First-principles data

We ran ωB97M-V//r2SCAN+rVV10 on the reaction In(HCOO)2* + F* → In vacancy + InF(HCOO)2(g) at a top In atom (originally bonded to 6 F) on InF3(01-12) (1.17 nm² cell) (remark: not checked against measurements; a state may be metastable) and found that its desorption energy of the etching product is 4.63 eV. We ran HSE on H interstitial in amorphous In-Zn-O (In:Zn = 1:5) (sample #6, 150 atoms) (remark: a learned potential made the glass; not checked against measurements; the RPA puts such levels lower in energy) and found that its charge transition level ε(+1/-1) below the CBM using the lowest-energy site of each charge state (-1 state restricted to the hydride) is -0.79 eV and its CTL (+1/-1) depth from the CBM, most stable site at each charge is -0.76 eV. We ran r2SCAN+rVV10 on CHF3 adsorbed on 4H-SiC(0001), with one OH on each top Si atom (coverage 1.02 per nm², intact) (remark: an idealized termination) and found that its energy cost of deforming the surface to its adsorbed geometry is 0.04 eV, its E<sub>def</sub>(adsorbate) is 0.00 eV, its ΔE<sub>int</sub> of the deformed adsorbate and slab is -0.30 eV, its nonlocal correlation contribution to the adsorption energy (dispersion) is -0.14 eV, its zero-point vibrational energy difference upon adsorption is 0.02 eV and its highest harmonic vibrational frequency of the adsorbate is 3110 cm⁻¹. We ran rev-vdW-DF2 on CHCHC* → C<sub>2</sub>H<sub>2</sub>* + C* on Pt(111) and found that its transition-state C–C bond length for the bond being broken is 2.11 Å, its ν‡ (magnitude of the imaginary frequency, fixed slab) is 314 cm⁻¹, its total net Bader charge of the adsorbed species in the TS geometry is -0.25 e and its E<sub>ZPE</sub>(TS) − E<sub>ZPE</sub>(IS) is -0.08 eV. We ran rev-vdW-DF2 on r2SCAN+rVV10 geometries on the reaction Al-O + NH3 → Al-NH2 + H-O of one molecule with one Al-O bond in amorphous Zr2Al2O7 (mean over 3 typical bonds) (remark: barely checked against measurements; a learned potential made the glass; probably about 0.2 eV too low, to judge by coupled cluster on molecules; the search is unsure in glasses with a metal; at some sites the attacked bond doesn't fully break; at some sites it includes a lasting rearrangement of the glass) and found that its E<sub>TS</sub> (vs. free gas + empty glass) is 2.79 eV. When the reaction Ru(cymene)(chd)* + O* → Ru(chd)* + cyclo[C(CH(CH3)2)CHCHC(CH3)(O)CHCH]* on Ru(10-15) (chd: 1,3-cyclohexadiene, cymene: p-cymene) is calculated with rev-vdW-DF2 (remark: this method puts whole depositions too far uphill), the ΔE<sub>rxn</sub> (species adsorbed separately) is 0.77 eV. We ran one-shot HSE06 on r2SCAN+rVV10 orbitals and geometries on a vacuum-separated ZrO<sub>2</sub> (111) slab containing 5 cation planes and constructed from the non-centrosymmetric orthorhombic structure (space group Pca2_1) (polar c axis, optimized in-plane lattice constants, as-cut surface areas used, unpassivated) (remark: this method missed its lab check; the k-mesh can miss a band edge) and found that its E<sub>vac</sub> − E<sub>VBM</sub>(bulk) at the positive polar surface is 7.40 eV and its bulk-referenced IP on the negative side of the polarization is 8.96 eV. When gaseous BCl(NH3)⁺ (doublet, cation of: amminechloroboron) is calculated with ωB97X-D3(BJ), the Hirshfeld charge on B is 0.26 e, the Hirshfeld charge on Cl is 0.12 e, the stockholder (Hirshfeld) charge on the ammine group is 0.62 e, the Hirshfeld spin density on B is 0.77, the Hirshfeld spin density on Cl is 0.11 and the Hirshfeld ρ<sub>spin</sub>(NH3) is 0.12. We ran rev-vdW-DF2 on N(CH3)2 adsorbed on Si-terminated ZrSi2(021) (axes c < a < b) and found that its total net Bader charge summed over the adsorbate atoms is -0.77 e, its Δφ on adsorption at 0.92 nm² per adsorbate is -0.69 eV and its highest harmonic wavenumber of the adsorbate is 2999 cm⁻¹. We ran ωB97M(2) with measured sublimation enthalpies on the reaction Rh(C2H4)2Cp(g) + 20 O3(g) → Rh(s) + 9 CO2(g) + 9/2 H2(g) + 20 O2(g) + 2 H2O(g) (remark: the same calculation in ωB97M-V missed its lab check) and found that its ΔH<sub>rxn</sub>(298 K) is -80.10 eV. When an unsupported (110) film with a thickness of 0.63 nm, made of cubic AlRh (Pm-3m) (slab of 3 atomic layers, ordered N adlayer (8 atoms/nm²) on the top surface, 300 K, transport along [1-10]) is calculated with PBEsol on rescaled r2SCAN geometries (remark: not checked against measurements; functionals differ widely on its moments), the ballistic-limit G/W (chemical potential shift Δμ = -0.2 eV) is 5.90 G₀/nm, the ballistic-limit G/W (chemical potential shift Δμ = -0.1 eV) is 5.56 G₀/nm, the ballistic-limit G/W (chemical potential shift Δμ = +0.1 eV) is 4.03 G₀/nm and the ballistic-limit G/W (chemical potential shift Δμ = +0.2 eV) is 3.12 G₀/nm. When the (211) face of cubic CoSi<sub>2</sub> (Fm-3m) is calculated with optB88-vdW//rev-vdW-DF2 (remark: not checked against measurements), the work function Φ is 5.02 eV. Measurements on CoSi2 (Fm-3m) find a work function of 4.62 eV (polycrystal). We ran ωB97M-V//ωB97X-D3(BJ) on gaseous GeCl2(acac) (name: (acetylacetonato)dichlorogermanium) (remark: not checked against measurements) and found that its adiabatic IP is 5.95 eV. We ran RPBE on hexagonal GaN (P6<sub>3</sub>mc) (WZ structure, constant hydrostatic P = 8 GPa, tension ∥ [0001], other σ<sub>ij</sub> relaxed, σ and ε referenced to the hydrostatic state at P) (remark: not checked against measurements) and found that its ideal strength in tension (first peak of the true stress vs. strain curve) is 35.8 GPa and its critical engineering strain ε<sub>c</sub> at peak tensile stress is 15 %. We ran ωB97M-V/SMD//B3LYP-D4 on the aqueous cleavage of the Si-C bond of Si(OH)3-C(SiH3)3 (a cluster model of SiC or SiCO) by OH⁻ (3 further explicit waters, etchant at 1 mol/L, associative path) (remark: this method missed its lab check) and found that its Δ‡G at 25 °C (greatest increase from the reactants or any preceding local minimum) is 63.4 kJ mol⁻¹, its log10 of the Eyring rate constant per bond (s⁻¹) at 25 °C and 1 M etchant is 1.7 and its log k<sub>2</sub> (Eyring, per bond, k<sub>2</sub> in M⁻¹ s⁻¹, 25 °C, infinite dilution) is 5.1. We ran r²SCAN on C substituting for O in monoclinic HfO<sub>2</sub> (O site with 4 Hf ligands, mean bond length 2.20 Å, net spin moment 1 μB when the charge is -1 and 0 μB when it is -2) (remark: one charge is never the lowest (negative U); such barriers missed their lab check, and real ones can be far lower) and found that its classical activation energy for electron capture at charge -1, from the CC diagram is 0.54 eV and its electron capture barrier from Marcus theory (initial charge state -1) is 0.54 eV.